DFT results

When an O atom (bonded to 1 In and 2 Ga; 3.54 Å from the defect) at interstitial H (charge +1; as a hydroxyl; nearest metals Zn at 2.5 Å, Ga at 2.5 Å, In at 2.6 Å, In at 3.4 Å and In at 3.4 Å) in InGaZnO₄ (amorphous) is calculated with DFT (r2SCAN) (remark: such values missed their lab check; a learned potential made the glass), the quadrupole coupling C_Q of ¹⁷O is -3.74 MHz and the field-gradient asymmetry η is 0.61.